Calculated properties

A-La2O3, pair made of germanium incorporated on the lanthanum sublattice and silicon incorporated on the lanthanum sublattice, charge +1, spin 1/2, about C1 symmetry, nucleus: O with 1 Ge at 1.87 Å and 5 La at 2.76 to 3.01 Å, 1.87 Å from the atom with the most spin
functional: r2SCAN on HSE06 geometries
remark: this charge is never the stable one; in a test radical the isotropic part was over 25% off the all-electron value
isotropic part of the ¹⁷O hyperfine tensor: -52.1 MHz
electron–nuclear dipolar coupling constant T for ¹⁷O (A∥ = A_iso + 2T): -22.3 MHz

fluorinated bixbyite-phase In2O3(111), surface F density 10.1 nm⁻², etch step *InF3 + *O + HF(g) + HF(g) → *InF3-F + *O-H + HF(g) (HF splitting its H-F bond over InF3 and O, with a second HF as the proton's relay), at a site with one In that starts bonded to O at 2.09, O at 2.17, O at 2.29, F at 2.11, F at 2.16 and F at 2.24 Å, 1.78 nm² cell
functional: HSE06-D3(BJ)//r2SCAN+rVV10
remark: one edge is a state of the slab's back; the saddle covers only a later part of the step; the surface has many forms, and lower ones may exist
calculated electronic gap of the thin slab model at the TS geometry, counting surface states: 2.52 eV

(101) surface of α-cristobalite SiO2 with 4.9 Q³ silanols/nm², band of the torsion of OH bonded to Si (one mode per cell) at the reacting site before the step Zn-O-H* + HfCl4 → Zn-O-HfCl3* + HCl (earlier: ZnMe2 binds at O-H and loses Me as CH4, then H2O replaces the grafted group's Me with OH, releasing CH4), simulation cell of 1.6 nm²
functional: rev-vdW-DF2
remark: such values missed their lab check in r2SCAN+rVV10
ω_harm: 921 cm^-1

pristine rutile TiO2(110), reaction Ti(dmae)* + Hdmae(g) → Ti(dmae)2* + H* (on O) (dmae = 2-dimethylaminoethoxide) at a top Ti atom (originally bonded to 5 O), cell area 1.15 nm²
functional: HSE06-D3(BJ)//r2SCAN+rVV10
remark: not checked against measurements; a state may be metastable; crowded by its periodic images; sensitive to the slab's thickness
reaction energy of the ligand's uptake: -0.34 eV

the reaction WBr5* → WBr4* + Br* on Si-terminated tetragonal WSi2(112) precovered with 3.2 N(CH3)2 per nm², 1.24 nm² cell
functional: harmonic transition-state theory on RPBE//rev-vdW-DF2
remark: the barrier may be too high, as the path starts above the reactants' lowest state; the surface itself rearranges; the layer rearranges into a higher form than its reference, and a lower one may exist; may be too fast, as any rise to the separated fragments isn't counted; the reactant is unbound in this method, so this means little
log10 kf(200 °C) in s⁻¹: 6.1
log10 kf(300 °C) in s⁻¹: 7.3
log10 kf(400 °C) in s⁻¹: 8.1

aqueous-phase scission of the zirconium–oxygen bond in Zr(OH)3-OZr(OH)3 (a molecular model for ZrO2) by the HF2⁻ ion, 6 added explicit waters, c(etchant) = 1 mol/L, via initial addition of the new group to the metal
functional: r2SCAN-D4/SMD//B3LYP-D4
remark: this method missed its lab check; the change with temperature is unreliable; the metal has fewer neighbors than in many solids, so may react far more easily than its film; the metal may hold too few waters; ωB97M-V's barriers on metals are below measured ones; forms with a further bridge, which can be much lower, were left out
log10 of the Eyring rate constant per bond (s⁻¹) at 80 °C and 1 M etchant: 5.1

Ta(CH3)3Cl2(ads) → Ta(CH3)3Cl(ads) + Cl(ads) on Si-terminated TaSi2(10-12) at an Cl precoverage of 7.9 nm⁻², A = 1.53 nm²
functional: optB88-vdW//rev-vdW-DF2
remark: the same calculation in rev-vdW-DF2 missed its lab check on clean surfaces' barriers; the layer has a lower arrangement that the search missed; the surface itself rearranges; counts from the reactant's rearranged layer; the top may be too high, as its layer is in a higher form than the reactant's; may include a further rebuilding of the surface; no saddle was found on the path
highest energy on the proposed pathway, relative to the vapor-phase reactant: 0.64 eV

wurtzite AlN, antimony incorporated on the nitrogen sublattice, charge -1, spin 1/2, about Cs symmetry, nucleus: N with 4 Al at 1.86 to 1.92 Å, 1.92 Å from the atom with the most spin, mean of 2 alike
functional: PBEsol on HSE06 geometries
isotropic part of the nitrogen-14 hyperfine tensor: 34.9 MHz
¹⁴N anisotropic hyperfine constant b (A∥ = a + 2b): 1.73 MHz
CQ(¹⁴N): -1.09 MHz
site spin magnetisation (Voronoi-cell integration): 0.049 electrons

perovskite BaZrO3 with 1 Ta for Zr and 1 N for O in 8 formula units, lowest arrangement found, stress-free, space group P4, pseudocubic axes a ≤ b ≤ c
functional: LDA
remark: the same calculation in r2SCAN+rVV10 missed its lab check
soft-mode frequency (E ∥ a): 108 cm^-1
ω_soft (E ∥ b): 108 cm^-1
c-axis soft-mode frequency: 125 cm^-1
Δε_soft/ε_ion along a: 0.12
relative contribution of the soft mode to the lattice dielectric constant along b: 0.12
fractional soft-mode contribution to ε_ion along c: 0.28

(111) face of bare iridium, ordered monolayer of the alkyne C6H10 (R-C≡CH → RCC* + ½ H2, R = butyl), 3.93 × 10¹⁴ molecules/cm², 1 per cell
functional: rev-vdW-DF2
remark: this kind of calculation missed its lab check; such changes were mostly too negative
work function change upon coating: -1.89 eV

amorphous Ga-Zn-O with Ga:Zn = 1:1, O atom (of a hydroxyl; neighbours Ga at 1.88 Å (which has 4 O), Ga at 1.90 Å (4 O); H at 1.003 Å; 1.0 Å from the defect) at interstitial H (charge +1; as a hydroxyl; nearest metals Ga at 2.4 Å, Ga at 2.5 Å, Zn at 2.8 Å, Zn at 2.8 Å and Ga at 3.0 Å)
functional: HSE06 ΔSCF on r2SCAN geometries
remark: a learned potential made the glass; without the cell's charged background, about 0.2 eV higher per unit of positive charge
O 1s core-level binding energy shift relative to the O average in the defect-free film: 2.26 eV

thermal ALD of Ru on Ru(10-11) from Ru(EtCp)2, then N2H4, doses: 10 Pa for 2 s then 100 Pa for 10 s, with 5 s purges
functional: a mean-field microkinetic model on r2SCAN+rVV10//rev-vdW-DF2 (worse than guessing on published processes)
remark: this model missed its lab check; the model has no sink for the precursor's carbon, so any that stays limits growth; no sign that the precursor is stable
upper temperature limit of the ALD window (scanned from 50 to 400 °C): 400 °C

HfO4Zr (space group Pc), pair made of strontium incorporated on the hafnium sublattice and tantalum incorporated on the hafnium sublattice, polar orthorhombic phase, Hf and Zr in alternate (001) planes, charge -2, spin 1/2, about C1 symmetry, nucleus: Sr with 8 O at 2.26 to 3.08 Å, part of the defect, 3.52 Å from the atom with the most spin
functional: PBEsol on HSE06 geometries
remark: the isotropic part lacks core polarization
isotropic HFC of ⁸⁷Sr: 0.19 MHz
axial hyperfine constant b(⁸⁷Sr) (with A∥ = a + 2b): -0.04 MHz

(CH3)2NNH2 adsorbed on Rh(111) precovered with 1.3 hfac per nm², 1.57 nm² cell, hfac: hexafluoroacetylacetonate
functional: r2SCAN+rVV10//rev-vdW-DF2
remark: the same calculation in rev-vdW-DF2 missed its lab check on clean surfaces; the slab's lower magnetic state isn't used; the clean surface's cell may differ in width
change in adsorbate binding energy from the clean surface (positive = weakened, negative = strengthened): -0.47 eV

amorphous In-Ga-Zn oxide (In:Ga:Zn = 1:2:1), Zn atom (neighbours O at 1.92, 1.95, 1.98 and 2.09 Å; nearest metal Ga at 3.07 Å; 2.68 Å from the defect) at an O vacancy with one H 3.4 Å away (charge 0; as H on metal; the missing O was bonded to 1 In, 2 Ga and 1 Zn; the metals nearest to the vacant site are In at 1.8 Å, Zn at 2.0 Å, Ga at 2.5 Å, Ga at 3.2 Å and Ga at 3.3 Å)
functional: LAK on r2SCAN geometries
remark: not checked against measurements; a learned potential made the glass; the isotropic part lacks core polarization; this form is never the stable one in HSE06
contact hyperfine coupling to the Zn-67 nucleus: 16.0 MHz
smallest-magnitude principal component of the zinc-67 hyperfine interaction: 14.6 MHz
principal ⁶⁷Zn HFCC (middle in magnitude): 15.2 MHz
largest-magnitude principal component of the zinc-67 hyperfine interaction: 18.3 MHz

GaP (space group F-43m), cleavage on the (111) plane, with a stepped cut in a cell of 7.71 × 7.71 Å at 60°
functional: PBEsol on rescaled r2SCAN geometries
remark: not checked against measurements; may depend on the slab's thickness
Griffith work of fracture after relaxation (both fracture surfaces together, lowest-energy structure identified by r2SCAN): 2.16 J/m2

single chromium atom on the (100) face of aluminum
functional: transition-state theory on PBEsol with r2SCAN+rVV10's prefactor
remark: the same calculation in r2SCAN+rVV10 missed its lab check on barriers
site-to-site jump frequency per path along the easiest direction at 25 °C: 0.49 s⁻¹
site-to-site jump frequency per path along the easiest direction at 100 °C: 200 s⁻¹
site-to-site jump frequency per path along the easiest direction at 250 °C: 180000 s⁻¹
site-to-site jump frequency per path along the easiest direction at 400 °C: 8.1e+06 s⁻¹

the transition state for diffusion of N into the Al-terminated Al3Ta(110) surface, the most weakly bound atom of an adsorbed layer of 4.3 N atoms/nm² (3 per cell), with the others left on the surface, between its most stable site on the surface and that up to 2.15 Å deep
functional: rev-vdW-DF2
N vibrational frequency (lower of two transverse modes, frozen lattice): 418 cm^-1
frequency ν of the stiffer of the two N vibrations perpendicular to the diffusion path, host held fixed: 621 cm^-1

amorphous Ga-Zn-O with Ga:Zn = 2:1, H atom (neighbours Ga at 1.58 Å (which has 3 O), Zn at 1.78 Å (4 O); nearest O at 2.38 and 2.61 Å) at an O vacancy holding two H (charge +2; as one H on metal and a hydroxyl; the missing O was bonded to 2 Ga and 2 Zn; nearest metals Ga at 1.7 Å, Ga at 2.3 Å, Zn at 2.4 Å, Zn at 2.5 Å and Ga at 3.5 Å)
functional: LAK on r2SCAN geometries
remark: such values missed their lab check, which had only other elements; a learned potential made the glass
nuclear quadrupole coupling constant C_Q of ²H: 0.096 MHz
EFG asymmetry parameter η: 0.18

rutile O2Sn, pair made of antimony incorporated on the tin sublattice and a missing tin atom, charge -2, spin 1/2, about C1 symmetry, nucleus: O with 2 Sn at 2.06 to 2.09 Å, with the most spin
functional: PBEsol on HSE06 geometries
remark: not fully relaxed
isotropic part of the ¹⁷O hyperfine tensor: -22.6 MHz
electron–nuclear dipolar coupling constant T for ¹⁷O (A∥ = A_iso + 2T): -95.3 MHz
¹⁷O NQCC: -8.33 MHz
site spin magnetisation (Voronoi-cell integration): 0.660 electrons

substitutional Li on the W site in amorphous W4N, site-averaged
functional: r2SCAN
remark: not checked against measurements; a learned potential made the glass; some hops don't start from their lowest state; only 1 site gave a value; sites were chosen for an easy hop of the host's atom
impurity–vacancy binding energy with a neighboring V_W (positive values mean attraction): 0.65 eV
barrier to jump into a neighbouring W vacancy: 0.16 eV
activation energy offset from tungsten self-diffusion by vacancy hopping (migration energy difference minus vacancy binding energy): -1.20 eV

H interstitial near the a-SiO2/β-Ga2O3(010) interface, 0.0 Å into the β-Ga2O3 from interface 2, bonded to 1 O at charge +1, bonded to 1 Ga at charge -1, Fermi level at the VBM of β-Ga2O3, against H2 molecules
functional: HISS
remark: one site in one model; not checked against measurements
defect formation energy E_f for q = +1: -5.77 eV
defect formation energy E_f for q = -1: 4.32 eV

amorphous In-Zn-O with In:Zn = 1:2, In atom (bonded to 4 O and 1 H; to 5 O without the defect; 1.89 Å from the defect) at an O vacancy holding one H (charge +1; as H on metal; the missing O was bonded to 2 In and 1 Zn; nearest metals Zn at 1.8 Å, In at 2.0 Å, In at 2.3 Å, In at 3.2 Å and Zn at 3.5 Å)
functional: r2SCAN
remark: such values missed their lab check, which had only other elements; a learned potential made the glass
¹¹⁵In quadrupolar coupling constant C_Q: -78 MHz
EFG asymmetry parameter η: 0.23

AsB (space group F-43m), B-site Si in the core of the 30° B-core Shockley partial, Burgers vector 1/6⟨112⟩, line along ⟨110⟩, glide plane (111), core structure: glide set, with its core atoms paired along the line, one defect per 13.5 Å of line
functional: r2SCAN
dNN(Si) at the dislocation core, q = +1: 2.04 Å
Löwdin charge on Si at the dislocation core in charge state +1: 0.39 e
distance of the lowest-energy site from the dislocation core centre, charge state +1: 0.4 Å
Voronoi excess volume, before segregation, of its most favourable core site at charge +1: -8.0 %